Simulation summary

With DFT (PBEsol), we obtain for an α-In2Se3-type Ga2Se3 monolayer (at -1% biaxial strain, in a form with both metals fourfold, on the polar form's lattice) (remark: not checked against measurements; the gap closes away from the polar form, so it's sensitive to the k-mesh) an energy relative to the polar form of 92.21 meV per 5-atom cell.